| crystal | symmetry | system | theory | lowest zone-center optical phonon frequency (negative if imaginary) [cm⁻¹] |
|---|---|---|---|---|
| Ta3Pd | Pm-3n, cubic | - | DFT (r2SCAN) | 81.71 |
| AgCuZnSiSe4 | I-4, tetragonal | -0.5% (100) biaxial strain | PET-MAD-S 1.6 (machine-learned potential) | 45.48 |